compound, space group, theory, remark, magnetic moment [μB per atom]
V2HgO6, C2/m, DFT (r2SCAN), -, 0.0
Mg5O3(TeO3)2, R32, r2SCAN+rVV10, -, 0.0
ScTmTeS2, Imm2, DFT (r2SCAN), 4f moments left out, 0.0
CrLi2N2, P21/c, DFT (r2SCAN), -, 0.0
KSCN, Pbcm, DFT (r2SCAN), -, 0.0
HoRbS2, R-3m, r2SCAN+rVV10, 4f moments left out, 0.0
CoRe2B2, Immm, DFT (r2SCAN), -, 0.0
AsCl9, C2/c, r2SCAN+D3, -, 0.0
ordered MnSe0.5S0.5, P4mm, DFT (r2SCAN), -, 0.0
SrCsCl3, Imma, DFT (PBE), -, 0.0
LiCuC2N2, R-3m, DFT (r2SCAN), -, 0.0
RhCaP, I41md, DFT (r2SCAN), -, 0.0